A manganese-on-gallium substitution neighboring a nitrogen vacancy defect (Mn_Ga–v_N) in wurtzite GaN (charge +3, spin 2, about Cs symmetry, nucleus: Ga with 4 N at 1.93 to 1.99 Å, 3.12 Å from the atom with the most spin, mean of 2 alike) was studied in PBEsol on HSE06 geometries, where its quadrupole coupling eQVzz/h of ⁶⁹Ga equals 13.7 MHz and its net spin on the atom (in its Voronoi cell) equals 0.012 electrons.